First-principles data

O vacancy with added N near the amorphous Al2O3/amorphous InGaZn4O7 interface, 1.0 Å deep in a-InGaZn4O7, measured from interface 1 by HSE06 (remark: one site in one model; a metastable level; the glass itself may hold the carrier; includes a wider rearrangement of the stack; this method missed its lab check) => ε(+4/+3) − E_VBM, a-InGaZn4O7 0.74 eV